Calculated properties

an isolated system of one neutral fluorine atom and one neutral argon atom (lowest electronic state found, relative to the separate atoms) was studied in scalar-relativistic Hartree-Fock (remark: not checked against measurements), where its energy relative to the separated atoms at R = 0.8 Å equals 83.68 eV, its energy relative to the separated atoms at R = 0.9 Å equals 50.40 eV, its energy relative to the separated atoms at R = 1 Å equals 31.79 eV, its energy relative to the separated atoms at R = 1.1 Å equals 21.12 eV, its energy relative to the separated atoms at R = 1.2 Å equals 14.74 eV and its energy relative to the separated atoms at R = 1.3 Å equals 10.68 eV.

Within scalar-relativistic PBE0, an isolated system of one neutral aluminum atom and one neutral iodine atom (lowest electronic state found, relative to the separate atoms) (remark: not checked against measurements) is found to have an energy relative to the separated atoms at R = 0.6 Å of 771.3 eV, an energy relative to the separated atoms at R = 0.7 Å of 475.1 eV, an energy relative to the separated atoms at R = 0.8 Å of 293.0 eV, an energy relative to the separated atoms at R = 0.9 Å of 185.5 eV, an energy relative to the separated atoms at R = 1 Å of 122.0 eV and an energy relative to the separated atoms at R = 1.1 Å of 82.85 eV.

Within scalar-relativistic PBE0, an isolated system of one neutral scandium atom and one neutral thallium atom (lowest electronic state found, relative to the separate atoms) (remark: not checked against measurements) is found to have an energy relative to the separated atoms at R = 0.7 Å of 745.7 eV, an energy relative to the separated atoms at R = 0.8 Å of 447.3 eV and an energy relative to the separated atoms at R = 0.9 Å of 280.1 eV.

an isolated system of one neutral carbon atom and one neutral lead atom (lowest electronic state found, relative to the separate atoms) was studied in scalar-relativistic ωB97M-V (remark: not checked against measurements), where its energy relative to the separated atoms at R = 0.5 Å equals 808.9 eV, its energy relative to the separated atoms at R = 0.6 Å equals 455.9 eV and its energy relative to the separated atoms at R = 0.7 Å equals 264.7 eV.

an isolated system of one neutral hydrogen atom and one neutral silicon atom (lowest electronic state found, relative to the separate atoms) was studied in scalar-relativistic MP2 (remark: not checked against measurements), where its energy relative to the separated atoms at R = 0.25 Å equals 233.4 eV, its energy relative to the separated atoms at R = 0.3 Å equals 163.1 eV, its energy relative to the separated atoms at R = 0.35 Å equals 120.2 eV, its energy relative to the separated atoms at R = 0.4 Å equals 91.99 eV, its energy relative to the separated atoms at R = 0.45 Å equals 71.93 eV and its energy relative to the separated atoms at R = 0.5 Å equals 56.81 eV.

Within scalar-relativistic Hartree-Fock, an isolated system of one neutral nitrogen atom and one neutral tantalum atom (lowest electronic state found, relative to the separate atoms) (remark: not checked against measurements; lacks spin-orbit coupling, which matters here) is found to have an energy relative to the separated atoms at R = 1.4 Å of 1.377 eV and an energy relative to the separated atoms at R = 1.5 Å of -0.726 eV.

an isolated system of one neutral iron atom and one neutral rhodium atom (lowest electronic state found, relative to the separate atoms) was studied in scalar-relativistic Hartree-Fock (remark: not checked against measurements), where its energy relative to the separated atoms at R = 0.25 Å equals 11838.2 eV, its energy relative to the separated atoms at R = 0.3 Å equals 7587.3 eV, its energy relative to the separated atoms at R = 0.35 Å equals 5094.3 eV, its energy relative to the separated atoms at R = 0.4 Å equals 3541.5 eV, its energy relative to the separated atoms at R = 0.45 Å equals 2529.9 eV and its energy relative to the separated atoms at R = 0.5 Å equals 1858.9 eV.

an isolated system of one neutral neon atom and one neutral krypton atom (lowest electronic state found, relative to the separate atoms) was studied in scalar-relativistic Hartree-Fock (remark: the same calculation in r2SCAN missed its lab check on noble gases' repulsion below 80 eV), where its energy relative to the separated atoms at R = 0.45 Å equals 1012.9 eV, its energy relative to the separated atoms at R = 0.5 Å equals 759.1 eV, its energy relative to the separated atoms at R = 0.6 Å equals 448.9 eV, its energy relative to the separated atoms at R = 0.7 Å equals 266.6 eV, its energy relative to the separated atoms at R = 0.8 Å equals 160.2 eV and its energy relative to the separated atoms at R = 0.9 Å equals 100.0 eV.

Within scalar-relativistic CCSD(T), an isolated system of one neutral manganese atom and one neutral bromine atom (lowest electronic state found, relative to the separate atoms) (remark: not checked against measurements; less sure, as one determinant describes the pair poorly) is found to have an energy relative to the separated atoms at R = 1 Å of 112.4 eV, an energy relative to the separated atoms at R = 1.6 Å of 6.165 eV and an energy relative to the separated atoms at R = 1.8 Å of 0.841 eV.

an isolated system of one neutral xenon atom and one neutral lutetium atom (lowest electronic state found, relative to the separate atoms) was studied in scalar-relativistic ωB97M-V (remark: not checked against measurements), where its energy relative to the separated atoms at R = 1.5 Å equals 47.55 eV, its energy relative to the separated atoms at R = 1.6 Å equals 33.69 eV, its energy relative to the separated atoms at R = 1.8 Å equals 17.29 eV, its energy relative to the separated atoms at R = 2 Å equals 9.015 eV, its energy relative to the separated atoms at R = 2.2 Å equals 4.700 eV and its energy relative to the separated atoms at R = 2.4 Å equals 2.462 eV.

an isolated pair of neutral He and Lu atoms (lowest electronic state found, relative to the separate atoms) was studied in scalar-relativistic ωB97M-V (remark: not checked against measurements), where its energy relative to the separated atoms at R = 1.4 Å equals 4.605 eV, its energy relative to the separated atoms at R = 1.5 Å equals 3.092 eV, its energy relative to the separated atoms at R = 1.6 Å equals 2.104 eV, its energy relative to the separated atoms at R = 1.8 Å equals 1.050 eV, its energy relative to the separated atoms at R = 2 Å equals 0.603 eV and its energy relative to the separated atoms at R = 2.2 Å equals 0.393 eV.

Within scalar-relativistic r2SCAN, an isolated pair of neutral Al and S atoms (lowest electronic state found, relative to the separate atoms) (remark: not checked against measurements) is found to have an energy relative to the separated atoms at R = 1.5 Å of 2.692 eV, an energy relative to the separated atoms at R = 1.6 Å of -0.495 eV and an energy relative to the separated atoms at R = 1.8 Å of -3.647 eV.

a pair of neutral Pt atoms in vacuum (lowest electronic state found, relative to the separate atoms) was studied in scalar-relativistic MP2 (remark: not checked against measurements; lacks spin-orbit coupling, which matters here), where its energy relative to the separated atoms at R = 2 Å equals -2.055 eV and its energy relative to the separated atoms at R = 2.2 Å equals -3.523 eV.

an isolated system of one neutral nitrogen atom and one neutral platinum atom (lowest electronic state found, relative to the separate atoms) was studied in scalar-relativistic MP2 (remark: not checked against measurements; lacks spin-orbit coupling, which matters here), where its energy relative to the separated atoms at R = 0.8 Å equals 141.2 eV, its energy relative to the separated atoms at R = 0.9 Å equals 79.25 eV, its energy relative to the separated atoms at R = 1 Å equals 43.80 eV, its energy relative to the separated atoms at R = 1.1 Å equals 22.83 eV, its energy relative to the separated atoms at R = 1.2 Å equals 10.22 eV and its energy relative to the separated atoms at R = 1.3 Å equals 2.750 eV.

an isolated system of one neutral iron atom and one neutral barium atom (lowest electronic state found, relative to the separate atoms) was studied in scalar-relativistic PBE0 (remark: not checked against measurements), where its energy relative to the separated atoms at R = 1.3 Å equals 34.63 eV, its energy relative to the separated atoms at R = 1.4 Å equals 21.51 eV, its energy relative to the separated atoms at R = 1.5 Å equals 13.26 eV, its energy relative to the separated atoms at R = 1.6 Å equals 8.076 eV, its energy relative to the separated atoms at R = 1.8 Å equals 2.566 eV and its energy relative to the separated atoms at R = 2 Å equals 0.808 eV.

an isolated pair of neutral Ar and Hg atoms (lowest electronic state found, relative to the separate atoms) was studied in scalar-relativistic CCSD(T) (remark: not checked against measurements), where its energy relative to the separated atoms at R = 2.8 Å equals 0.367 eV, its energy relative to the separated atoms at R = 3 Å equals 0.178 eV, its energy relative to the separated atoms at R = 3.25 Å equals 0.059 eV and its energy relative to the separated atoms at R = 3.5 Å equals 0.008 eV.